Computed values

O4Rb2TbY [P-3m1], vanadium substituting for yttrium / HSE06 (remark: 4f levels left out) / (2+/+) double donor level above the valence band: 1.70 eV / (2+/+) double donor level below the conduction band: 3.60 eV / (+/0) donor level above the valence band: 2.45 eV / (+/0) donor level below the conduction band: 2.86 eV / (0/−) acceptor level above the valence band: 3.80 eV / (0/−) acceptor level below the conduction band: 1.50 eV
BaO6PtTe(10-10) [P312], outermost layer BaO2, subsurface Pt and, on the other side, outermost layer Te, subsurface 2 O / r²SCAN / mean specific surface energy: 1.44 J/m2 / mean direction-averaged surface stress (tensile positive): 0.4 N/m
ordered Mg0.25Zn0.75O [Cm], thulium substituting for zinc, position 2a, x/a = 0.25, y/b = 0, z/c = 0.91 / r²SCAN with HSE06 band edges (remark: 4f levels left out) / (+/0) donor level above the valence band: 3.02 eV / (+/0) donor level below the conduction band: 0.05 eV
L12 Ir3Ti, neutral iridium vacancy, Ir-rich / r²SCAN / energy of formation: 3.19 eV
GaAsO4 [C2221], (001) surface, ending in half a plane of Ga over O / r²SCAN / γ_surf: 1.23 J/m2
Cu2GeS3TeZn(110) [Cm], outermost layer a half layer of Zn, subsurface Te and, on the other side, outermost layer a half layer of Zn, subsurface S / r²SCAN / mean specific surface energy: 0.47 J/m2 / mean direction-averaged surface stress (tensile positive): 0.5 N/m
B3Ba4CaN6(100) [Im-3m], outermost layer a half layer of Ba, subsurface N / r²SCAN / mean in-plane tensile surface stress: 1.1 N/m
PdTi8Zn3(100) [P4/mmm], outermost layer a half layer of Ti4Zn2, subsurface Ti4PdZn / r²SCAN / vertical relaxation of surface titanium (negative towards the centre of the slab): -0.20 Å / vertical relaxation of surface zinc (negative towards the centre of the slab): 0.01 Å